ZnCdSn2S2Cl4 (space group C2/m) was studied in r2SCAN+rVV10, where its average distance from Cd to its 6 nearest neighbors equals 2.660 Å and its average distance from Zn to its 6 nearest neighbors equals 2.543 Å.
Within DFT-PBEsol, ZnCd3Ta2N6 (space group C2/m) is found to have an average distance from Cd to its 6 nearest neighbors of 2.428 Å and an average distance from Zn to its 6 nearest neighbors of 2.388 Å.
Within DFT-PBEsol, Mg2CdO3 (space group C2/c) is found to have an average distance from Cd to its 6 nearest neighbors of 2.295 Å.